DFT results

crystal	symmetry	case	theory	theoretical lowest direct bandgap [eV]
zinc metasilicate	#155	(0001) in-plane biaxial strain of -1.5%, no out-of-plane cell relaxation	PBEsol	3.813